First-principles data

formula, case, functional, remark, C_Q(¹⁷O) [MHz]
amorphous In-Ga-Zn oxide (In:Ga:Zn = 4:1:1), "O atom (bonded to 3 In at 2.23 Å), defect-free, quenched sample 7", LAK on r2SCAN geometries, such values missed their lab check; a learned potential made the glass, 3.15